Q: What does r2SCAN+U give for Cu23VO24 (P-1)?
A: The ΔE<sub>f</sub> is -0.8 eV atom⁻¹.

Q: What does r2SCAN give for LuGaO<sub>3</sub> (10-10) (P6<sub>3</sub>cm, no. 185)?
A: The surface formation energy is 1.2 J m⁻².

Task: estimate the r2SCAN+rVV10 result for Bi2SnTe4 (R-3m).
Answer: shear modulus G 22 GPa and Young modulus 55 GPa

Task: estimate the r2SCAN+rVV10 result for Re<sub>4</sub>As<sub>5</sub>S<sub>4</sub> (511) (F-43m, no. 216).
Answer: surface formation energy 1.1 J m⁻²

Task: estimate the RPBE result for CaCu<sub>4</sub>Al<sub>8</sub> (100) (I4/mmm, no. 139).
Answer: H adsorption energy (RPBE) -0.35 eV

Q: What does r2SCAN give for SrAu<sub>2</sub>As<sub>4</sub> (Fddd, no. 70)?
A: The density is 7.40 g/cm³, the formation energy ΔE<sub>cp</sub> relative to the most competing phases is 32 meV per atom and the cohesive energy E<sub>c</sub> is 3.31 eV atom⁻¹.

Task: estimate the PBEsol result for PtGe<sub>2</sub> (Pnnm, no. 58).
Answer: density 10.80 g/cm³, formation energy ΔE<sub>cp</sub> relative to the most competing phases -11 meV per atom and density of states at the Fermi energy 0.34 per eV per atom

Task: estimate the an optimally tuned hybrid (PBE-based) result for CuZn<sub>2</sub>GaTe<sub>4</sub> (I-42m, no. 121).
Answer: tuned short-range exact-exchange admixture 29.8 % and spread of the WF selected for tuning 7.31 Å²

Q: What does r2SCAN give for Co<sub>2</sub>ZnSi (P4/mmm, no. 123)?
A: The shear modulus G is 107 GPa and the Young modulus is 273 GPa.

Q: What does r2SCAN+rVV10 give for spinel Lu<sub>2</sub>MgS<sub>4</sub>?
A: The magnetic moment per atom is 0.0 μB/atom.

Q: What does r2SCAN give for In<sub>3</sub>Se<sub>2</sub>S<sub>2</sub> (C2/m, no. 12)?
A: The density is 5.35 g/cm³, the formation energy ΔE<sub>cp</sub> relative to the most competing phases is 45 meV per atom and the cohesive energy E<sub>c</sub> is 3.27 eV atom⁻¹.

Q: What does r2SCAN+rVV10 give for Ca<sub>4</sub>Sn<sub>2</sub>O (I4<sub>1</sub>/amd, no. 141)?
A: The density is 4.10 g/cm³, the formation energy ΔE<sub>cp</sub> relative to the most competing phases is 138 meV per atom, the cohesive energy E<sub>c</sub> is 4.07 eV atom⁻¹ and the density of states at the Fermi energy is 0.45 per eV per atom.

Task: estimate the r2SCAN result for PuCu<sub>5</sub>Al<sub>7</sub> (Imm2, no. 44).
Answer: cell volume per atom 15 Å³ per atom

Task: estimate the r2SCANh result for brownmillerite Sr<sub>2</sub>In<sub>2</sub>O<sub>5</sub>.
Answer: calculated VBM–CBM gap 2.2 eV

Q: What does r2SCAN give for CdZn<sub>2</sub>Te<sub>3</sub> (Cc, no. 9)?
A: The ΔE<sub>f</sub> is -0.6 eV atom⁻¹.

Q: What does r2SCAN give for Y<sub>5</sub>Hf<sub>3</sub>N<sub>8</sub> (01-12) (R-3m, no. 166) (remark: on the Y3HfN4 side of (01−12), next to N and Y)?
A: The dissociation barrier of adsorbed H<sub>2</sub> (r2SCAN) is 0.36 eV, the r2SCAN H<sub>2</sub>(g) dissociative chemisorption barrier is 0.253 eV, the H<sub>2</sub> dissociated-state energy with the fragments next to each other (r2SCAN meta-GGA) is -0.10 eV and the transition-state (TS) energy for H<sub>2</sub> splitting at the r2SCAN level is 0.25 eV.

Q: What does r2SCAN give for Eu3NbO6 (P21/c)?
A: The calculated lowest direct bandgap is 0.07 eV.

Q: What does r2SCAN give for WMnB<sub>2</sub> (Amm2, no. 38)?
A: The density is 11.30 g/cm³, the formation energy ΔE<sub>cp</sub> relative to the most competing phases is -11 meV per atom, the cohesive energy E<sub>c</sub> is 6.33 eV atom⁻¹ and the density of states at the Fermi energy is 0.20 per eV per atom.

Q: What does RPBE give for the (010) surface of Cu2ZnSnS4 (Pmn21)?
A: The O adsorption energy (RPBE) is 2.26 eV, the ΔE_OH* (RPBE) is 1.30 eV and the RPBE adsorption energy difference ΔE_O − ΔE_OH is 0.96 eV.

Task: estimate the r2SCAN result for interstitial C in Ti4GeSi7 (I212121).
Answer: binding energy of a single interstitial C atom -2.10 eV, partial atomic volume of a single added C atom 2.1 Å^3 and change in total magnetization of the cell upon insertion of one C atom 0.00 Bohr magnetons

Task: estimate the optB86b-vdW result for Li<sub>2</sub>CuP (P6<sub>3</sub>/mmc, no. 194).
Answer: density 3.36 g/cm³, formation energy ΔE<sub>cp</sub> relative to the most competing phases -50 meV per atom and density of states at the Fermi energy 0.09 per eV per atom

Q: What does r2SCAN+rVV10 give for ZnInGeSb<sub>3</sub> (Cm, no. 8)?
A: The magnetic moment per atom is 0.0 μB/atom.

Task: estimate the HSE06 result for double perovskite Sr2CuTeO6.
Answer: calculated lowest direct bandgap 3.70 eV, density 6.12 g/cm³ and formation energy ΔE<sub>cp</sub> relative to the most competing phases -3 meV per atom

Task: estimate the r2SCAN result for UGaGe<sub>2</sub> (P4/mmm, no. 123).
Answer: density 9.89 g/cm³, formation energy ΔE<sub>cp</sub> relative to the most competing phases -13 meV per atom, cohesive energy E<sub>c</sub> 4.39 eV atom⁻¹ and density of states at the Fermi energy 0.64 per eV per atom